Calculated properties

Q: What does LAK give for gamma-tin difluoride (space group P4₁2₁2) (+2% biaxial strain parallel to (001))?
A: The strain energy is 1.298 meV atom⁻¹ and the average in-plane normal stress (+ tensile, − compressive) is 0.890 GPa.

Q: What does MACE-MPA-0 (machine-learned potential) give for Al₃C₄Hf₂ (space group P6₃/mmc) (shear strain of +3.6% between the [0001] and [11̄00] directions)?
A: The strain energy is 6.380 meV atom⁻¹ and the shear stress is 4.791 GPa.

Q: What does SevenNet-0 (machine-learned potential) give for Sr₂CuWO₆ (strontium copper tungstate) (space group I4/m) (-1.5% axial strain in the [100] direction)?
A: The strain energy is 1.263 meV atom⁻¹ and the applied uniaxial stress (σ > 0 for tension) is -2.099 GPa.

Task: estimate the PET-OMat-S (machine-learned potential) result for tetragonal potassium metaniobate (-1% axial strain in the [100] direction).
Answer: strain energy 1.084 meV atom⁻¹ and applied uniaxial stress (σ > 0 for tension) -2.348 GPa

Task: estimate the CHGNet 0.3.0 (machine-learned potential) result for S₂SeTi₃ (space group Cm) (-0.8% axial strain in the [100] direction).
Answer: strain energy 0.244 meV atom⁻¹ and applied uniaxial stress (σ > 0 for tension) -0.633 GPa

Task: estimate the CHGNet 0.3.0 (machine-learned potential) result for HfLi₂O₆W (space group C2) (-0.8% axial strain in the [001] direction).
Answer: strain energy 0.173 meV atom⁻¹ and applied uniaxial stress (σ > 0 for tension) -0.562 GPa

Task: estimate the MACE-MPA-0 (machine-learned potential) result for LaGdCuO4 (space group I4mm) (-1.5% biaxial strain in the (001) plane).
Answer: strain energy 6.469 meV atom⁻¹ and average in-plane normal stress (+ tensile, − compressive) -5.110 GPa

Task: estimate the r2SCAN result for GeSi2 (space group Imm2) (-0.8% biaxial strain in the (001) plane).
Answer: strain energy 1.519 meV atom⁻¹ and average in-plane normal stress (+ tensile, − compressive) -1.392 GPa

Task: estimate the PET-OMat-S (machine-learned potential) result for an atomically thin sheet of MoS₂ (moly disulfide) (+3% uniaxial strain along the shortest lattice vector).
Answer: strain energy 8.620 meV atom⁻¹ and 2D uniaxial stress σ (positive in tension) 3.041 N/m

Task: estimate the SevenNet-l3i5 (machine-learned potential) result for As₂EuNi₂ (space group I4/mmm) (-1.6% biaxial strain parallel to (001)).
Answer: strain energy 2.462 meV atom⁻¹ and average in-plane normal stress (+ tensile, − compressive) -1.395 GPa

Q: What does PBEsol give for cubic perovskite caesium lead fluoride (-0.75% biaxial strain parallel to (001))?
A: The strain energy is -0.114 meV atom⁻¹ and the average in-plane normal stress (+ tensile, − compressive) is -0.941 GPa.

Task: estimate the PBE result for HfO₆Pb₂Ti (space group Pmm2) ((001) in-plane biaxial strain of +1.6%, no out-of-plane cell relaxation).
Answer: strain energy 6.102 meV atom⁻¹ and average in-plane normal stress (+ tensile, − compressive) 4.591 GPa